PtHfTe$_4$ [No. 31] | r²SCAN+D4 | calculated band gap E$_g$: 0.1 eV
CsGaS$_2$-mC16 | r²SCAN+rVV10 | crystal density: 3.67 g/cm3 | energy relative to competing phases: 26 meV atom⁻¹ | cohesive energy: 3.75 eV/atom
GaTeI [No. 62] | the RPA on parting layers (on PBEsol's orbitals, with r²SCAN+rVV10's spacing and relaxation) | ACFDT-RPA exfoliation energy E$_{exf}$: 12.3 meV/Å^2
CsBSe3 [P21/c], (010) surface | r2SCAN meta-GGA | specific surface energy: 0.1 J m⁻²
K$_2$AgBiCl$_6$ [No. 225], (210) face | r²SCAN+rVV10 (remark: perhaps lowered by a distortion) | specific surface energy: 0.2 J m⁻²
Ca16HfV15O48 [P-1] | r²SCAN+U | formation enthalpy: -3.0 eV/atom
HfTaAl$_6$ [No. 123], (112) face | r2SCAN meta-GGA | specific surface energy: 1.7 J m⁻²
Zr$_3$PtC [No. 62], (100) face | r²SCAN+rVV10 | work function: 3.0 eV
NaAlPo$_2$ [No. 72], without spin polarization | r²SCAN+rVV10 | formation enthalpy: -0.6 eV/atom
CaLaGe3 [Cmcm], (131) surface | r2SCAN meta-GGA | specific surface energy: 0.7 J m⁻²
CaLaFeMoO$_6$ [No. 7] | r²SCANh | average volume per atom: 12 Å3/atom
SrCu$_2$As$_2$ [No. 139], (103) face | r2SCAN meta-GGA | specific surface energy: 0.4 J m⁻²